First-principles data

Formula, Symmetry, Functional, Result
nickel indium plutonium oxide NiIn2PuO8, C2/m, r²SCAN+U, E_hull 120 meV per atom; calculated density 7.26 g/cm^3; DFT+SOC formation energy -1.867 eV atom⁻¹
cesium lead scandium chloride CsPbScCl6, P312, r²SCAN+rVV10, E_hull 65 meV per atom; cohesion energy 3.89 eV atom⁻¹; calculated density 3.12 g/cm^3; DFT+SOC formation energy -2.080 eV atom⁻¹